Calculated properties

Calculations on a single Cu adatom at a close-packed step, with Ge in every second site of its edge, of Cu(100) with transition-state theory on PBEsol with r2SCAN+rVV10's prefactor (remark: the same calculation in r2SCAN+rVV10 missed its lab check on barriers; the added element's arrangement is assumed) yield a rate constant k(25 °C) per path for hops along the step's lower edge of 1.4e+06 s⁻¹, a rate constant k(100 °C) per path for hops along the step's lower edge of 2.7e+07 s⁻¹, a rate constant k(250 °C) per path for hops along the step's lower edge of 8.1e+08 s⁻¹ and a rate constant k(400 °C) per path for hops along the step's lower edge of 5.3e+09 s⁻¹. With transition-state theory on r2SCAN+rVV10 with PBEsol's prefactor, we obtain for a single Rh adatom at an A step (with a square microfacet) of Rh(111) (remark: this method missed its lab check on barriers; the slab's magnetism may be an artefact) a rate constant k(25 °C) per path for hops along the step's lower edge of 2.0 s⁻¹, a rate constant k(100 °C) per path for hops along the step's lower edge of 610 s⁻¹, a rate constant k(250 °C) per path for hops along the step's lower edge of 420000 s⁻¹ and a rate constant k(400 °C) per path for hops along the step's lower edge of 1.6e+07 s⁻¹.